Computed values

| compound | symmetry | functional | energy of mixing ΔE_mix (reference states: HfGeO₄ and HfSiO₄, both in space group I4̄m2) [meV atom⁻¹] |
|---|---|---|---|
| Hf₂SiGeO₈ | C222 | GGA-PBE | 3.373 |